| Compound | Space group | System | Functional | Energy relative to the unstrained cell [meV/atom] | Uniaxial stress, positive in tension [GPa] |
|---|---|---|---|---|---|
| Cs2Sn2Cl3Br3 | #115 | uniaxial strain ∥ [100]: +1.2% | PBE | 0.648 | 0.490 |